Crystal	Symmetry	Case	Method	Remark	Result
wurtzite AlN	P63mc	Zr on Al's site, charge 0, spin 1/2, about Cs symmetry, nucleus: Al with 4 N at 1.85 to 1.90 Å, 3.25 Å from the atom with the most spin, mean of 2 alike	DD-PBE0 on HSE06 geometries	-	e²qQ/h of ²⁷Al 2.42 MHz; local spin population from Voronoi analysis 0.010 electrons
alpha-alumina	R-3c	Ta interstitial defect, charge +2, spin 1/2, about Ci symmetry, nucleus: Al with 6 O at 1.82 to 2.02 Å, 3.71 Å from the atom with the most spin, mean of 4 alike	HSE06	this charge is never the stable one	e²qQ/h of ²⁷Al -3.27 MHz; asymmetry parameter η 0.68; local spin population from Voronoi analysis 0.002 electrons; PAW-sphere s spin population of the atom 0.001 electrons; net p-electron spin within the atom's projector augmented-wave sphere 0.001 electrons